Relaxed structures from a DFT study of S on As's site at the As core of the 30° Shockley partial in AlAs (F-43m)

They can include metastable forms and reference structures, such as a clean host or a free molecule. Learned potentials proposed many of the starting structures, and made any amorphous part.

The defect in the dipole's cell (Al288As287S, charge +1), relaxed in r2SCAN:
576
Lattice="21.4726 -19.6914 0.9582 20.3661 19.6914 -0.876 0 0 16.0645" pbc="T T T"
As 12.514 9.405 -0.379
Al 14.85 10.216 -0.258
Al 28.777 10.264 -0.307
As 17.212 6.133 -0.208
As 24.189 6.14 -0.168
Al 19.535 6.949 -0.171
Al 26.494 6.97 -0.225
As 19.516 9.409 -0.189
As 26.473 9.423 -0.229
Al 21.837 10.23 -0.181
As 14.876 12.685 -0.237
Al 17.211 13.499 -0.159
Al 24.169 13.514 -0.178
As 21.947 2.858 -0.087
Al 24.249 3.685 -0.111
As 21.85 12.69 -0.15
As 17.271 15.963 -0.073
As 24.215 15.974 -0.108
Al 15.109 0.401 0.031
Al 22.082 0.403 0.044
Al 19.609 16.798 -0.043
As 12.798 -0.44 0.081
Al 26.915 -2.876 0.234
Al 12.976 -2.891 0.256
As 29.343 -6.964 0.384
As 31.69 -3.616 0.374
Al 10.709 -6.156 0.466
Al 31.671 -6.116 0.475
As 10.676 -3.692 0.451
As 8.404 -6.982 0.597
Al 6.166 -2.884 0.697
Al 34.054 -2.905 0.778
As 6.376 -0.421 0.802
Al 4.064 0.413 0.926
As 34.327 -0.433 1.104
As 41.243 -0.43 1.081
Al 38.964 0.419 1.126
As 4.267 2.869 1.191
Al 6.635 3.64 1.256
Al 34.609 3.788 1.437
As 6.669 6.113 1.363
Al 32.261 0.67 1.523
As 34.598 6.221 1.506
Al 9.009 6.913 1.541
As 32.282 3.046 1.645
Al 11.348 10.242 1.607
As 11.394 2.776 1.666
As 13.693 6.108 1.706
Al 29.953 7.024 1.666
As 29.943 9.466 1.685
Al 13.736 3.637 1.784
Al 27.694 3.714 1.827
As 20.707 6.135 1.844
As 27.661 6.165 1.781
Al 16.026 6.934 1.787
Al 23.02 6.958 1.837
As 16.02 9.401 1.762
As 22.999 9.414 1.824
Al 18.349 10.22 1.817
Al 25.312 10.24 1.787
As 18.372 12.684 1.848
As 25.315 12.696 1.819
As 18.454 2.859 1.889
As 25.413 2.862 1.906
Al 20.767 3.678 1.906
Al 20.7 13.508 1.868
As 20.76 15.97 1.947
Al 23.09 16.808 1.927
Al 18.585 0.405 2.035
Al 25.57 0.409 2.034
As 16.277 -0.416 2.06
As 23.271 -0.421 2.058
As 30.198 -0.41 2.051
Al 11.641 0.356 2.096
As 18.763 -16.813 2.195
Al 21.086 -15.983 2.164
As 21.148 -13.524 2.242
As 21.088 -3.69 2.186
Al 16.421 -2.87 2.196
Al 23.402 -2.877 2.191
Al 16.549 -12.673 2.298
Al 23.474 -12.705 2.254
As 16.539 -10.225 2.332
As 23.498 -10.243 2.281
Al 18.856 -9.414 2.284
Al 25.827 -9.435 2.327
As 18.83 -6.96 2.27
As 25.822 -6.969 2.299
Al 14.176 -6.146 2.338
Al 21.146 -6.147 2.252
As 14.119 -3.693 2.279
As 28.12 -3.685 2.282
Al 30.453 -2.878 2.335
Al 11.887 -9.402 2.45
Al 28.151 -6.159 2.37
S 9.56 -0.609 2.357
As 30.498 -10.294 2.463
As 32.839 -6.961 2.516
As 11.861 -6.949 2.472
Al 9.561 -2.911 2.513
Al 7.259 -6.171 2.626
Al 35.182 -6.18 2.719
As 7.265 -3.716 2.693
As 35.232 -3.703 2.8
Al 37.592 -2.898 2.896
As 2.896 -0.419 2.931
Al 7.529 0.374 2.869
Al 0.593 0.415 3.002
As 37.763 -0.43 3.103
Al 35.502 0.464 3.154
As 7.828 2.805 3.275
As 35.679 2.903 3.428
Al 33.438 7.031 3.531
Al 10.19 3.59 3.621
As 10.18 6.074 3.584
As 12.516 9.406 3.639
Al 31.087 3.807 3.676
As 31.12 6.236 3.663
Al 12.511 6.924 3.693
Al 28.777 10.268 3.705
As 14.945 2.85 3.827
As 28.845 2.898 3.848
As 17.211 6.131 3.81
As 24.187 6.141 3.845
Al 19.534 6.947 3.845
Al 26.49 6.977 3.793
As 19.518 9.407 3.827
As 26.472 9.428 3.786
Al 14.848 10.223 3.758
Al 21.838 10.229 3.836
As 14.873 12.697 3.78
Al 24.171 13.515 3.845
As 21.941 2.857 3.925
Al 17.268 3.672 3.879
Al 24.24 3.687 3.905
As 21.852 12.688 3.868
Al 17.211 13.505 3.855
As 17.269 15.971 3.941
As 24.216 15.973 3.919
As 19.772 -0.418 4.048
Al 22.074 0.402 4.04
Al 28.997 0.461 4.029
Al 19.611 16.802 3.965
As 12.795 -0.432 4.139
As 26.732 -0.426 4.07
Al 15.098 0.399 4.059
As 22.237 -16.815 4.156
Al 17.638 -15.973 4.218
Al 24.576 -15.996 4.166
As 17.593 -3.69 4.206
As 24.589 -3.696 4.219
Al 19.901 -2.873 4.177
As 17.678 -13.518 4.293
As 24.635 -13.533 4.255
Al 19.999 -12.699 4.258
Al 26.974 -12.732 4.319
As 26.998 -10.261 4.342
As 20.011 -10.241 4.287
Al 15.373 -9.41 4.345
Al 22.332 -9.426 4.286
As 15.344 -6.961 4.336
As 22.316 -6.967 4.266
Al 24.639 -6.158 4.293
Al 17.656 -6.144 4.273
Al 12.957 -2.883 4.295
Al 26.909 -2.884 4.26
As 13.055 -10.217 4.436
As 29.34 -6.968 4.404
As 31.687 -3.628 4.412
Al 29.332 -9.451 4.45
Al 10.702 -6.134 4.503
Al 31.67 -6.129 4.499
As 10.662 -3.677 4.543
As 8.403 -6.979 4.619
Al 6.167 -2.883 4.752
Al 34.048 -2.898 4.807
As 6.367 -0.426 4.875
Al 4.068 0.414 4.952
As 34.293 -0.421 5.13
As 41.232 -0.422 5.068
Al 38.933 0.418 5.132
As 4.262 2.871 5.211
Al 6.62 3.659 5.279
As 6.664 6.129 5.373
Al 34.597 3.784 5.471
As 34.592 6.217 5.517
Al 9.007 6.917 5.563
Al 11.348 10.242 5.626
Al 32.241 0.672 5.663
As 11.408 2.785 5.685
As 32.268 3.05 5.679
As 13.699 6.115 5.725
Al 29.946 7.027 5.688
As 29.941 9.466 5.695
Al 13.734 3.644 5.804
As 27.655 6.166 5.795
Al 16.028 6.939 5.803
As 16.021 9.405 5.775
As 22.997 9.409 5.841
Al 18.35 10.222 5.831
Al 25.309 10.233 5.807
As 25.311 12.686 5.841
As 18.457 2.858 5.906
As 25.4 2.861 5.919
Al 20.77 3.675 5.924
Al 27.678 3.719 5.859
As 20.707 6.132 5.86
Al 23.021 6.953 5.855
As 18.37 12.685 5.859
Al 20.697 13.508 5.881
Al 23.078 16.809 5.944
Al 18.603 0.403 6.043
Al 25.529 0.407 6.049
As 20.752 15.97 5.959
As 16.305 -0.421 6.066
As 23.242 -0.428 6.06
As 30.167 -0.422 6.075
As 18.755 -16.816 6.212
Al 21.085 -15.988 6.175
As 21.08 -3.695 6.194
Al 16.426 -2.875 6.21
Al 23.393 -2.882 6.204
Al 11.594 0.346 6.169
As 21.146 -13.528 6.256
Al 16.544 -12.676 6.315
Al 23.474 -12.71 6.265
As 16.535 -10.228 6.341
As 23.495 -10.248 6.295
Al 18.852 -9.417 6.296
Al 25.825 -9.441 6.341
As 18.826 -6.963 6.278
As 25.818 -6.974 6.315
Al 21.141 -6.151 6.264
As 14.129 -3.704 6.295
As 28.11 -3.689 6.306
Al 14.181 -6.154 6.352
Al 28.146 -6.162 6.391
Al 30.443 -2.885 6.374
As 30.498 -10.291 6.482
Al 11.891 -9.419 6.46
As 11.873 -6.974 6.478
As 32.839 -6.963 6.538
Al 9.56 -2.851 6.642
Al 7.254 -6.178 6.652
Al 35.178 -6.167 6.739
As 7.273 -3.737 6.731
As 35.22 -3.688 6.831
Al 37.581 -2.889 6.911
As 2.873 -0.416 6.94
Al 7.499 0.406 6.946
Al 0.577 0.416 7
As 37.729 -0.421 7.115
Al 35.446 0.454 7.24
As 9.649 -0.53 7.276
As 7.775 2.853 7.303
As 35.662 2.902 7.46
Al 10.158 3.574 7.618
As 10.175 6.066 7.603
Al 33.433 7.009 7.552
Al 31.076 3.807 7.721
As 31.107 6.236 7.676
Al 12.504 6.921 7.708
As 12.514 9.403 7.657
Al 28.775 10.252 7.722
As 14.956 2.841 7.841
As 17.214 6.132 7.825
Al 26.492 6.965 7.817
As 19.515 9.407 7.843
As 26.47 9.415 7.804
Al 14.847 10.22 7.771
As 14.873 12.691 7.789
As 21.947 2.855 7.944
As 28.832 2.889 7.858
Al 17.272 3.673 7.896
Al 24.247 3.681 7.93
As 24.188 6.136 7.863
Al 19.536 6.948 7.862
Al 21.835 10.227 7.852
As 21.843 12.686 7.884
Al 17.208 13.503 7.866
Al 24.161 13.512 7.86
As 17.266 15.966 7.947
As 24.198 15.97 7.938
Al 28.944 0.446 8.036
Al 19.601 16.801 7.975
As 19.79 -0.421 8.061
As 26.68 -0.428 8.069
Al 15.178 0.391 8.09
Al 22.085 0.4 8.061
As 22.229 -16.815 8.171
Al 17.619 -15.977 8.236
Al 24.566 -15.992 8.182
As 17.607 -3.697 8.216
As 24.575 -3.702 8.233
Al 19.91 -2.875 8.192
As 12.908 -0.447 8.158
As 17.672 -13.519 8.309
As 24.631 -13.53 8.271
Al 19.993 -12.701 8.271
Al 26.97 -12.729 8.334
As 20.005 -10.243 8.301
Al 22.327 -9.429 8.3
As 15.354 -6.975 8.346
As 22.309 -6.97 8.28
Al 17.662 -6.151 8.287
Al 24.631 -6.163 8.309
Al 12.985 -2.895 8.322
Al 26.891 -2.881 8.279
As 26.996 -10.259 8.359
As 13.063 -10.244 8.441
Al 15.375 -9.423 8.361
As 29.34 -6.966 8.422
As 31.693 -3.623 8.435
Al 29.331 -9.448 8.467
Al 10.733 -6.215 8.532
Al 31.669 -6.117 8.517
As 8.41 -7.001 8.634
As 10.718 -3.788 8.571
Al 6.147 -2.882 8.757
Al 34.048 -2.829 8.841
As 6.259 -0.417 8.905
Al 3.988 0.423 8.994
As 41.23 -0.424 9.064
Al 38.943 0.417 9.123
As 34.185 -0.368 9.194
As 4.238 2.879 9.236
Al 6.595 3.683 9.298
As 6.654 6.146 9.401
Al 34.544 3.77 9.504
As 34.587 6.21 9.543
Al 9.002 6.92 9.575
Al 11.347 10.247 9.641
As 11.391 2.758 9.686
As 32.236 3.029 9.677
As 13.693 6.1 9.737
Al 29.944 7.022 9.705
As 29.942 9.456 9.712
Al 13.729 3.625 9.811
As 27.658 6.149 9.816
Al 16.023 6.932 9.817
As 16.016 9.399 9.789
Al 18.344 10.218 9.847
Al 25.305 10.221 9.821
As 18.469 2.859 9.92
As 25.413 2.857 9.945
Al 20.777 3.677 9.941
Al 27.704 3.696 9.894
As 20.71 6.133 9.876
Al 23.022 6.95 9.872
As 22.993 9.404 9.857
As 18.362 12.682 9.876
As 25.298 12.671 9.853
Al 20.686 13.505 9.897
As 30.076 -0.438 10.009
As 20.73 15.966 9.975
Al 23.05 16.806 9.957
As 16.378 -0.429 10.086
As 23.246 -0.427 10.092
Al 11.612 0.318 10.12
Al 18.654 0.407 10.068
Al 25.539 0.403 10.08
As 18.751 -16.816 10.221
Al 21.075 -15.984 10.187
As 21.08 -3.695 10.215
Al 16.458 -2.883 10.227
Al 23.392 -2.882 10.225
As 21.143 -13.526 10.27
Al 16.535 -12.68 10.334
Al 23.47 -12.708 10.28
As 23.491 -10.247 10.311
Al 18.85 -9.418 10.315
As 18.825 -6.964 10.299
As 25.81 -6.98 10.331
Al 21.14 -6.151 10.283
As 14.171 -3.729 10.304
As 28.092 -3.702 10.318
Al 32.205 0.675 10.33
As 16.534 -10.231 10.362
Al 25.821 -9.443 10.358
Al 14.201 -6.177 10.368
Al 28.136 -6.166 10.405
Al 30.409 -2.852 10.363
As 30.497 -10.288 10.498
Al 11.908 -9.476 10.476
As 11.914 -7.051 10.489
As 32.841 -6.959 10.552
Al 9.561 -3.035 10.62
Al 7.243 -6.213 10.658
Al 35.184 -6.17 10.746
As 7.24 -3.772 10.735
As 35.241 -3.701 10.825
Al 37.597 -2.89 10.923
As 2.8 -0.419 10.966
Al 0.524 0.422 11.02
Al 7.34 0.417 10.965
As 37.808 -0.431 11.119
As 9.526 -0.625 11.199
Al 35.518 0.386 11.194
As 7.773 2.84 11.312
As 35.666 2.861 11.458
Al 10.168 3.574 11.624
As 10.173 6.063 11.613
Al 33.434 7.02 11.574
Al 31.138 3.839 11.722
As 31.106 6.266 11.703
Al 12.505 6.921 11.717
As 12.513 9.403 11.669
Al 28.774 10.237 11.739
As 14.965 2.846 11.848
As 17.216 6.134 11.839
Al 26.493 6.961 11.829
As 26.468 9.41 11.82
Al 14.847 10.218 11.786
As 14.872 12.689 11.805
As 28.891 2.865 11.881
Al 17.281 3.676 11.906
Al 24.248 3.679 11.946
As 24.188 6.133 11.881
Al 19.537 6.948 11.876
As 19.513 9.407 11.858
Al 21.833 10.224 11.867
As 21.836 12.682 11.898
Al 17.207 13.501 11.887
Al 24.152 13.502 11.871
As 24.174 15.959 11.944
As 21.947 2.855 11.964
As 17.264 15.966 11.971
Al 19.599 16.802 12
As 12.963 -0.465 12.083
As 19.794 -0.418 12.105
As 26.701 -0.426 12.11
Al 15.216 0.398 12.064
Al 22.091 0.401 12.094
Al 28.994 0.393 12.054
As 22.213 -16.811 12.187
Al 17.607 -15.985 12.246
Al 24.549 -15.981 12.201
As 17.613 -3.695 12.248
Al 19.916 -2.873 12.217
As 17.673 -13.525 12.324
As 24.625 -13.521 12.29
Al 19.992 -12.703 12.288
As 20.005 -10.244 12.319
Al 22.327 -9.429 12.318
As 22.31 -6.97 12.299
Al 24.633 -6.162 12.326
Al 17.666 -6.148 12.312
As 24.577 -3.702 12.253
Al 13.018 -2.918 12.309
Al 26.892 -2.878 12.293
Al 26.964 -12.72 12.361
As 26.997 -10.251 12.38
Al 15.379 -9.419 12.383
As 15.359 -6.971 12.377
As 29.346 -6.96 12.434
As 31.706 -3.598 12.425
As 13.067 -10.235 12.484
Al 29.333 -9.443 12.484
Al 10.753 -6.306 12.516
Al 31.672 -6.098 12.524
As 10.783 -3.9 12.517
As 8.409 -7.017 12.644
Al 6.115 -2.901 12.755
Al 34.086 -2.867 12.836
As 6.143 -0.432 12.911
Al 32.29 0.674 12.935
Al 3.905 0.439 13.004
As 41.234 -0.424 13.113
As 34.427 -0.448 13.235
Al 38.948 0.415 13.158
As 4.232 2.883 13.247
Al 6.602 3.667 13.314
As 6.655 6.133 13.419
Al 34.579 3.776 13.487
As 34.602 6.215 13.556
Al 9.003 6.912 13.59
As 11.439 2.805 13.691
As 32.294 3.005 13.695
As 13.706 6.127 13.75
Al 29.947 7.029 13.726
As 29.941 9.465 13.741
Al 11.346 10.244 13.654
As 9.582 -0.623 13.77
Al 13.76 3.664 13.818
As 27.662 6.152 13.831
Al 16.035 6.945 13.832
As 16.022 9.408 13.806
Al 25.308 10.226 13.835
As 18.459 2.859 13.939
Al 27.711 3.697 13.868
As 20.707 6.133 13.893
Al 23.021 6.952 13.886
As 22.994 9.407 13.872
Al 18.35 10.222 13.864
As 18.367 12.685 13.894
As 25.304 12.679 13.863
Al 20.692 13.506 13.916
Al 11.782 0.379 14.03
As 25.42 2.859 13.959
Al 20.772 3.677 13.957
As 20.739 15.967 13.995
Al 23.062 16.804 13.976
As 16.319 -0.42 14.122
As 23.257 -0.424 14.122
As 30.304 -0.36 14.06
Al 18.616 0.406 14.097
Al 25.551 0.405 14.101
As 18.751 -16.816 14.236
Al 21.073 -15.982 14.208
As 21.085 -3.692 14.239
Al 16.448 -2.874 14.249
Al 23.398 -2.879 14.244
As 21.144 -13.523 14.289
Al 16.546 -12.675 14.347
Al 23.471 -12.704 14.302
As 23.496 -10.242 14.329
Al 18.855 -9.415 14.333
As 18.83 -6.961 14.321
As 25.823 -6.967 14.348
Al 21.145 -6.149 14.303
As 14.155 -3.713 14.332
As 28.126 -3.676 14.325
As 16.54 -10.226 14.382
Al 25.826 -9.434 14.377
Al 14.192 -6.165 14.39
Al 28.152 -6.147 14.416
Al 9.574 -3.009 14.436
Al 30.448 -2.809 14.358
As 30.497 -10.294 14.513
Al 11.902 -9.447 14.514
As 11.895 -7.011 14.542
As 32.839 -6.96 14.562
Al 7.249 -6.199 14.663
As 7.26 -3.753 14.719
Al 35.185 -6.186 14.769
Al 7.504 0.387 14.799
As 35.243 -3.719 14.85
Al 37.596 -2.894 14.949
As 2.823 -0.424 15.015
Al 0.543 0.42 15.064
As 37.817 -0.434 15.171
Al 35.557 0.45 15.211
As 7.822 2.805 15.306
As 35.689 2.899 15.47
Al 10.19 3.574 15.635
As 10.182 6.062 15.629
Al 33.44 7.02 15.58
Al 31.117 3.796 15.683
As 31.122 6.229 15.712
Al 12.51 6.923 15.735
As 14.947 2.852 15.869
As 28.867 2.894 15.893
Al 17.271 3.673 15.926
Al 29.048 0.45 16.009
As 19.78 -0.417 16.12
As 26.764 -0.418 16.114
As 22.221 -16.811 16.206
Al 24.559 -15.986 16.222
Al 19.909 -2.872 16.234
Al 17.636 -15.972 16.266
As 17.682 -13.516 16.341
As 24.629 -13.526 16.309
Al 20 -12.696 16.307
As 20.012 -10.238 16.337
Al 22.333 -9.423 16.335
As 22.319 -6.964 16.316
Al 24.642 -6.154 16.341
Al 17.661 -6.145 16.328
As 17.603 -3.69 16.267
As 24.594 -3.692 16.269
Al 26.969 -12.73 16.379
As 26.998 -10.258 16.396
Al 15.377 -9.414 16.399
As 15.351 -6.964 16.396
As 13.064 -10.231 16.506
Al 29.333 -9.448 16.498
